[optB86b-vdW] heterobilayer of antiparallel GaSe-type InS stacked on SnSe2 in the AbC BaaB configuration, stacking written from the bottom layer up, anion sites capitalized, lattice mismatch fully accommodated by strain (remark: not checked against measurements): out-of-plane potential difference (top minus bottom, in vacuum) = -36.9 mV, ω_shear (rigid layers) = 14.7 cm⁻¹, rigid-layer LBM frequency = 25.5 cm⁻¹
[DFT (r2SCAN)] C on Si's site with added H near the interface of nitrided SiO2 on 4H-SiC(11-20), 6.8 Å into the 4H-SiC from interface 1 (remark: one site in one model; the passivant doesn't stay bonded at the defect; not checked against measurements): binding energy (positive if bound) relative to interstitial H 6.8 Å into the 4H-SiC, Fermi level at the VBM of 4H-SiC = 1.54 eV, binding energy (positive if bound) relative to interstitial H 6.8 Å into the 4H-SiC, Fermi level at mid-gap of 4H-SiC = 1.72 eV
[hybrid DFT (HSE06)] beta-Si3N4, C_N-H_i pair, on N bonded to 3 Si at 1.74 Å on average, magnetization 1 μB per cell at charge -1 and 0 μB per cell at charge -2, not the lowest-energy form at charge -1 (remark: one charge is never the lowest (negative U); the pair isn't bound at some charges; such values missed their lab check): lattice relaxation energy in charge state -1, starting from the relaxed structure of charge state -2 = 1.53 eV, lattice relaxation energy in charge state -2, starting from the relaxed structure of charge state -1 = 3.16 eV
[PBEsol ΔSCF on r²SCAN+rVV10 geometries] bare Rh(111), surface Rh atom (bonded to 9 Rh, and to N of the adsorbate; 0.1 Å above the adsorbate-free surface's top heavy atom) beside the adsorbed product of the step NH3 → NH2* + H* (NH3 dissociates at a bond to H), coverage 1.01 per nm² (remark: the product may have lower forms): Rh 3d5/2 BE (vs. E_F, one-point calibration to experiment) = 307.19 eV, Rh 3d5/2 chemical shift referenced to the substrate's own Rh 3d5/2 line = -0.03 eV
[ωB97M-V//ωB97X-D3(BJ)] gas-phase dissociative electron attachment e⁻ + Mg(NHMe)(NEtMe) → Mg(NHMe) + NEtMe⁻ (remark: not checked against measurements): 0 K thermochemical threshold energy = 2.43 eV
[r²SCAN+rVV10] α-cristobalite SiO2(101) with 4.9 single silanols per nm², band of the antisymmetric Si-O stretch of O bonded to two Si (one mode per cell) at the reacting site after the step O-SiMe3* + SiH2(NEt2)2 → O-SiH2(NEt2)* + SiMe3(NEt2) (earlier: SiMe3(NMe2) binds at O-H and loses NMe2 as HNMe2), 1.6 nm² cell (remark: such values missed their lab check in r2SCAN+rVV10; the product may have lower forms): harmonic vibrational frequency = 1141 cm⁻¹, harmonic frequency ω of the deuterated analog (D for H) = 1134 cm⁻¹
[r²SCAN+rVV10] SiH3(NMe2) adsorbed on bare Nb(110), coverage 0.81 per nm², intact (remark: this method missed its lab check; at best metastable, as a reacted form is lower in r2SCAN+rVV10): energy of adsorption, negative when adsorption is favorable = -2.86 eV
[PBEsol ΔSCF on r²SCAN+rVV10 geometries] clean Cu(100), surface Cu atom (bonded to H and 8 Cu; level with the adsorbate-free surface's top heavy atom; one of 4 alike) beside adsorbed atomic H, adsorbed at an areal density of 0.99/nm²: Cu 2p3/2 BE (vs. E_F, one-point calibration to experiment) = 932.61 eV, Cu 2p3/2 chemical shift referenced to the substrate's own Cu 2p3/2 line = -0.21 eV
[r²SCAN molecular dynamics] initially bare Mo(110), then modified (added H: 7.2 per nm²), recoil ejection of Mo from the surface, kick along the outward normal to the Mo atom, which has 10 Mo-Mo and 2 Mo-H bonds to the surface and lies 1.11 Å below the highest atom, 0.84 nm² cell at 0 K, one trajectory after a recoil of 8.211 eV: elevation of Mo relative to its starting height at an elapsed time of 13.99 fs = 0.55 angstrom, elevation of Mo relative to its starting height at an elapsed time of 27.19 fs = 1.03 angstrom, elevation of Mo relative to its starting height at an elapsed time of 42.59 fs = 1.54 angstrom, elevation of Mo relative to its starting height at an elapsed time of 60.19 fs = 2.05 angstrom, elevation of Mo relative to its starting height at an elapsed time of 79.99 fs = 2.53 angstrom, elevation of Mo relative to its starting height at an elapsed time of 106.39 fs = 3.04 angstrom
[HISS] Si•(Si₂O) dangling bond near the SiO2/Si0.75Ge0.25(001) interface with the Si0.75Ge0.25 held to the Si in-plane lattice, 0.7 Å into the Si0.75Ge0.25 from interface 2, total charge +1, reaction: Si-H → bare Si + H on a nearby anion (remark: one path at one site in one model; the same calculation in HSE06 missed its lab check): transition-state total energy relative to the neutral passivated site plus a hole at the Si0.75Ge0.25 valence-band edge = 1.99 eV, E_final (ref. neutral passivated site + h⁺ at the Si0.75Ge0.25 VBM) = 1.87 eV
[HSE06 on r²SCAN geometries] amorphous gallium zinc oxide with an atomic Ga:Zn ratio of 2:1, O atom (bonded to 2 Ga; 1.44 Å from the defect) at interstitial H (charge +1; as a hydroxyl; nearest metals Ga at 2.2 Å, Ga at 2.4 Å, Ga at 2.6 Å, Ga at 3.1 Å and Zn at 3.3 Å) (remark: such values missed their lab check; a learned potential made the glass): C_Q(¹⁷O) = 5.54 MHz
[DD-PBE0 on HSE06 geometries] zinc-blende SiGe in F-43m, Co on Si's site, an ordered alloy, charge -2, spin 3/2, about Td symmetry, nucleus: Si with 4 Ge at 2.39 to 2.40 Å, 7.86 Å from the atom with the most spin, mean of 12 alike (remark: the isotropic part lacks core polarization): ²⁹Si a_iso = -2.06 MHz, ²⁹Si dipolar hyperfine coupling T (A∥ = a_iso + 2T) = -0.34 MHz
[r²SCAN-D4/SMD//B3LYP-D4] Si-Si bond cleavage in Si(SiH3)F2-SiH3 (a cluster model of silicon) by OH⁻ in aqueous solution, 1 explicit waters beyond the reactants, c(etchant) = 1 mol/L, associative (remark: this method missed its lab check; with so few waters the barrier may be far off): maximum Gibbs energy rise from the reactants or any minimum to a later transition state at 25 °C = 40.3 kJ/mol, log₁₀(k_TST/s⁻¹) per bond (25 °C, [etchant] = 1 M) = 5.7
[r²SCAN with a full core hole] amorphous In-Ga oxide (In:Ga = 3:1), O atom (of a hydroxyl; neighbours In at 2.25 Å (which has 6 O), In at 2.25 Å (6 O), In at 2.63 Å (6 O); H at 0.972 Å; 0.97 Å from the defect) at interstitial H (charge +1; as a hydroxyl; nearest metals Ga at 2.5 Å, In at 2.5 Å, In at 2.6 Å, In at 2.6 Å and In at 3.1 Å) (remark: such values missed their lab check; a learned potential made the glass): oxygen K-edge absorption threshold shift ΔE relative to the same atom in the absence of the defect = 2.18 eV, O K-edge XAS spectral centroid relative to that of the same atom in the absence of the defect = 1.07 eV
[hybrid DFT (HSE06)] zinc-blende InP, Cr_In, M_tot = 3 μ_B at q = 0, M_tot = 4 μ_B at q = -1 (remark: such values missed their lab check): PL band width W(0 K) for electron capture by the 0 state = 0.14 eV, PL FWHM (0 K, hole capture, initial charge -1) = 0.14 eV
[hybrid DFT (HSE06)] hexagonal La2O3, Hf_La-V_O pair, charge -3, spin 1, on the O site with 4 La at a mean 2.39 Å, about Cs symmetry, nucleus: La with 6 O at 2.38 to 3.01 Å, with the most spin (remark: the ground state is unsure): net spin within the atom's Voronoi cell = 0.387 electrons, net s-electron spin within the atom's projector augmented-wave sphere = 0.004 electrons, p-projected spin magnetization within the atom's PAW sphere = 0.016 electrons, atomic d spin population ρ_d (PAW sphere) = 0.140 electrons, f-projected spin magnetization within the atom's PAW sphere = 0.021 electrons